Simulation summary

Within ωB97X-D3(BJ), an intermediate of the gas-phase ligand exchange Ir(acac)(CO)2 + GeH4 → IrH(CO)2 + GeH3OC(CH3)(CHC(CH3)(O)) (singlet, whose only reacting bonds are the old Ir-O and the new Ir-H, off the path; acac: acetylacetonate) is found to have a Ir-O distance (bond that the reaction breaks) of 2.07 Å, a Ir-O Mayer bond order (bond that the reaction breaks) of 0.74, a Ge-H distance (bond that the reaction breaks) of 2.80 Å, a Ge-H Mayer bond order (bond that the reaction breaks) of 0.05, a Ir-H distance (bond that the reaction forms) of 1.58 Å and a Ir-H Mayer bond order (bond that the reaction forms) of 0.86.